DFT results

We ran r²SCAN on calcium gadolinium aluminum oxide (CaGdAl3O7) in #4 and found that its effective mass of electrons is 28.00 m0.
We ran r²SCAN+U on FeTaMoO6 in P42nm and found that its effective mass of electrons is 2.90 m0.
We ran r²SCAN on barium strontium gallium oxide (BaSrGa4O8) in #44 and found that its effective mass of electrons is 0.38 m0.
When ClIMn in #14 is calculated with r²SCAN+U+rVV10, the effective mass of electrons is 1.70 m0.
When barium strontium beryllium oxide (Ba3SrBe2O6) in #164 is calculated with r²SCAN, the effective mass of electrons is 0.50 m0.
We ran r²SCAN+U on FeGa2GeO6 in #15 and found that its effective mass of electrons is 0.30 m0.
When Na2O6PdTe in #163 is calculated with r²SCAN, the effective mass of electrons is 2.60 m0.
We ran r²SCAN on Bi2Cu2O4S2Zr in #139 and found that its effective mass of electrons is 0.30 m0.
We ran r²SCAN on LiNaO6P2 in #15 and found that its effective mass of electrons is 0.55 m0.
We ran r²SCAN+U on BMnO4Pb in #62 and found that its effective mass of electrons is 1.30 m0.
When CuSeO3 in C2/m is calculated with r²SCAN+rVV10, the effective mass of electrons is 4.10 m0.
When lithium erbium yttrium selenide (Li3ErY2Se6) in #12 is calculated with r²SCAN, the effective mass of electrons is 0.46 m0.